Calculated properties

Formula & Symmetry & Case & Functional & Remark & Result \\
\hline
PdNiV$_{8}$ & Cmmm, orthorhombic & - & HSE06 & - & average DOS within approximately ±0.4 eV of the Fermi level 0.861 states/eV per atom; Γ-point frequency of the computational cell's topmost phonon branch 329.5 1/cm \\
Ga$_{2}$Al$_{2}$YSr & Imm2, orthorhombic & - & AM05 & - & average DOS within approximately ±0.4 eV of the Fermi level 0.512 states/eV per atom \\
SnAg$_{2}$Pd$_{3}$ & P2/m, monoclinic & - & AM05 & - & average DOS within approximately ±0.4 eV of the Fermi level 0.308 states/eV per atom \\
Mo$_{3}$TiSe$_{2}$Te$_{6}$ & P3m1, trigonal & +1% [1$\bar{1}$00] uniaxial strain & LDA & - & average DOS within approximately ±0.4 eV of the Fermi level 0.310 states/eV per atom \\
MnTa$_{2}$ & I4/mcm, tetragonal & - & LDA & - & average DOS within approximately ±0.4 eV of the Fermi level 1.308 states/eV per atom; maximum site-projected spin moment 0.000 Bohr magnetons \\
NiCuPt$_{10}$ & Imm2, orthorhombic & - & optPBE-vdW & - & average DOS within approximately ±0.4 eV of the Fermi level 1.697 states/eV per atom; maximum site-projected spin moment 0.000 Bohr magnetons \\
Zr$_{2}$Ti$_{2}$N & P4/mmm, tetragonal & - & r2SCAN & - & average DOS within approximately ±0.4 eV of the Fermi level 0.881 states/eV per atom; Γ-point frequency of the computational cell's topmost phonon branch 508.5 1/cm \\
InBaGe & Pnma, orthorhombic & - & WC & - & average DOS within approximately ±0.4 eV of the Fermi level 0.342 states/eV per atom \\
Mo$_{2}$WVSi$_{8}$ & P4/mmm, tetragonal & - & PBEsol & - & average DOS within approximately ±0.4 eV of the Fermi level 0.236 states/eV per atom; Hill shear modulus 180.2 GPa; aggregate Young's modulus Y (VRH) 421.9 GPa; second-order elastic constant C$_{11}$ 373.1 GPa; second-order elastic constant C$_{12}$ 145.5 GPa; second-order elastic constant C$_{13}$ 96.32 GPa \\
Ga3Te2 & C2/m & - & HSE06 & - & average DOS within approximately ±0.4 eV of the Fermi level 0.267 states/eV per atom \\
VZrAs & Fmmm, orthorhombic & - & r2SCAN+D3(BJ)-ATM & - & average DOS within approximately ±0.4 eV of the Fermi level 0.544 states/eV per atom \\
CrNi$_{2}$S$_{4}$ & I$\bar{4}$2m, tetragonal & - & rVV10 & - & average DOS within approximately ±0.4 eV of the Fermi level 0.815 states/eV per atom; Γ-point frequency of the computational cell's topmost phonon branch 467.5 1/cm \\
Mg3Y6Cu2Ni & Cmmm & +1% biaxial strain in the (010) plane, other dimensions held & vdW-DF3-opt2 & - & average DOS within approximately ±0.4 eV of the Fermi level 0.865 states/eV per atom \\
Bi$_{2}$InSr & C2/m, monoclinic & - & SOGGA11 & - & average DOS within approximately ±0.4 eV of the Fermi level 0.464 states/eV per atom \\
SnSc$_{2}$O$_{2}$ & I4/mmm, tetragonal & - & PBEsol & - & average DOS within approximately ±0.4 eV of the Fermi level 0.163 states/eV per atom \\
PdRuP & F$\bar{4}$3m, cubic & - & LAK & doubtful & average DOS within approximately ±0.4 eV of the Fermi level 0.465 states/eV per atom \\